Simulation summary

Q: What does r2SCAN+rVV10 give for Cs2CaSiTe4 (I-42m, No. 121)?
A: The formation enthalpy is -1.06 eV/atom.

Task: estimate the r2SCAN+rVV10 result for the barium platinum zinc arsenide Ba3Pt2Zn2As4 (P-3m1, No. 164).
Answer: formation enthalpy -0.97 eV/atom

Q: What does DFT (r2SCAN) give for the thallium titanium oxide Tl2TiO3 (Cmcm, No. 63)?
A: The formation enthalpy is -2.07 eV/atom.

Q: What does r2SCAN+rVV10 give for CsVF6 (R-3)?
A: The formation enthalpy is -3.15 eV/atom.

Task: estimate the DFT (r2SCAN) result for Na4Li2Te5 (Imm2).
Answer: formation enthalpy -0.86 eV/atom

Q: What does DFT (r2SCAN) give for Na2Tl2SiO4 (I-42m, No. 121)?
A: The formation enthalpy is -1.84 eV/atom.

Task: estimate the r2SCAN+rVV10 result for YIrBi (F-43m).
Answer: formation enthalpy -0.70 eV/atom

Q: What does rev-vdW-DF2 give for Bi2TeI (R-3m, No. 166)?
A: The formation enthalpy is -0.24 eV/atom.

Task: estimate the r2SCAN+rVV10 result for ordered RbHg0.5Cd0.5Br3 (Fm-3m, No. 225).
Answer: formation enthalpy -1.25 eV/atom

Task: estimate the r2SCAN+D4 result for nitrosyl fluoride (P2_12_12_1, No. 19).
Answer: formation enthalpy -0.48 eV/atom

Q: What does r2SCAN+rVV10 give for BaY2Se4 (Pnma)?
A: The formation enthalpy is -2.32 eV/atom.

Task: estimate the r2SCAN+rVV10 result for Cd3In2Te5Cl2 (Pmma, No. 51).
Answer: formation enthalpy -0.68 eV/atom

Task: estimate the r2SCAN+rVV10 result for monocalcium dialuminate (R-3, No. 148).
Answer: formation enthalpy -3.08 eV/atom
In experiments on CaAl4O7 (C2/c), the formation enthalpy is -3.436 eV/atom (298 K).

Q: What does DFT-PBEsol give for the barium palladium phosphide BaPd8P (Fm-3m, No. 225)?
A: The formation enthalpy is -0.24 eV/atom.

Q: What does r2SCAN+D4 give for Ga4(NH3)(NH2)Cl9 (P1, No. 1)?
A: The formation enthalpy is -1.05 eV/atom.

Q: What does r2SCAN+U give for La2CuFeO6 (R-3)?
A: The formation enthalpy is -2.60 eV/atom.